[DFT-PBEsol] Bi2NiRuTi2 (space group I-42d), fixed Zr2RuNiBi2 cell: bulk modulus = 86 GPa
[PET-MAD-S 1.6 (machine-learned potential)] Y4AsC2Se (space group P2/m): bulk modulus = 92 GPa